First-principles data

* anti-rutile Ti2N, +1.2% biaxial strain in the (001) plane: GGA-PBEsol ρλ along the c-axis 7.724 10⁻¹⁶ Ω m², E_strain 5.000 meV atom⁻¹, average in-plane stress (σ_xx + σ_yy)/2 (tensile > 0) 5.454 GPa
* NbWGe4 (P4/mmm): GGA-PBEsol ρλ along the c-axis 42.38 10⁻¹⁶ Ω m²
* TaTi2C3 (P-3m1), on the lattice of ZrTi2C3: GGA-PBEsol ρλ along the c-axis 11.79 10⁻¹⁶ Ω m²
* D022 NbAl3 (I4/mmm): r2SCAN meta-GGA (remark: doubtful) ρλ along the c-axis 71.45 10⁻¹⁶ Ω m²
* NiAs-type TiAs: r2SCAN meta-GGA ρλ along the c-axis 9.173 10⁻¹⁶ Ω m²
* TiPtCoAl (P4mm): GGA-PBEsol ρλ along the c-axis 32.69 10⁻¹⁶ Ω m²
* OsO2 (P42/mnm), at 10 GPa: GGA-PBEsol ρλ along the c-axis 15.82 10⁻¹⁶ Ω m²
* hexagonal TiB2, -1.5% biaxial strain in the (0001) plane: r2SCAN meta-GGA ρλ along the c-axis 25.96 10⁻¹⁶ Ω m², E_strain 8.600 meV atom⁻¹, average in-plane stress (σ_xx + σ_yy)/2 (tensile > 0) -11.10 GPa
* YRu2Si2 (I4/mmm): r2SCAN meta-GGA ρλ along the c-axis 10.02 10⁻¹⁶ Ω m²
* B2 IrAl (Pm-3m), -1% biaxial strain in the (001) plane: r2SCAN meta-GGA ρλ along the c-axis 16.91 10⁻¹⁶ Ω m², E_strain 3.559 meV atom⁻¹, average in-plane stress (σ_xx + σ_yy)/2 (tensile > 0) -3.201 GPa
* LaCu2Si2 (I4/mmm): r2SCAN meta-GGA ρλ along the c-axis 13.86 10⁻¹⁶ Ω m²
* TiTaAg2 (P-6m2): GGA-PBEsol ρλ along the c-axis 14.74 10⁻¹⁶ Ω m², Poisson's ratio (Hill) 0.358, longitudinal wave velocity of the polycrystalline aggregate 4.322 km/s, transverse sound velocity v_t of the polycrystalline aggregate 2.032 km/s, θ_D^el 266.1 K
* L1₁-ordered PtCu, at 15 GPa: GGA-PBE ρλ along the c-axis 14.16 10⁻¹⁶ Ω m²
* TiZr2N3 (I4/mmm): r2SCAN meta-GGA ρλ along the c-axis 16.53 10⁻¹⁶ Ω m²
* LuAuSn (P6_3mc): r2SCAN meta-GGA ρλ along the c-axis 162.0 10⁻¹⁶ Ω m²
* ScTiN2 (P4/mmm), 1 + 1 superlattice: GGA-PBEsol ρλ along the c-axis 9.440 10⁻¹⁶ Ω m²
* cubic ReO3 (Pm-3m), +2.4% biaxial strain in the (001) plane: r2SCAN meta-GGA ρλ along the c-axis 13.32 10⁻¹⁶ Ω m², E_strain 31.44 meV atom⁻¹, average in-plane stress (σ_xx + σ_yy)/2 (tensile > 0) 15.01 GPa
* AuPd2InSn2 (P-3m1): GGA-PBEsol ρλ along the c-axis 10.77 10⁻¹⁶ Ω m²
* hexagonal close-packed Zn: GGA-PBEsol ρλ along the c-axis 7.546 10⁻¹⁶ Ω m²
* Pt2In3 (P-3m1): GGA-PBEsol ρλ along the c-axis 28.02 10⁻¹⁶ Ω m²
* α-Ta2C (P-3m1), -3.6% biaxial strain in the (0001) plane, other dimensions held: GGA-PBEsol ρλ along the c-axis 21.79 10⁻¹⁶ Ω m², E_strain 80.30 meV atom⁻¹, average in-plane stress (σ_xx + σ_yy)/2 (tensile > 0) -28.37 GPa
* NbTi2C3 (P-3m1): GGA-PBEsol ρλ along the c-axis 10.34 10⁻¹⁶ Ω m²
* LaTe (P6_3/mmc): GGA-PBEsol ρλ along the c-axis 14.28 10⁻¹⁶ Ω m²
* LaNi2Si2 (I4/mmm): GGA-PBEsol ρλ along the c-axis 9.948 10⁻¹⁶ Ω m²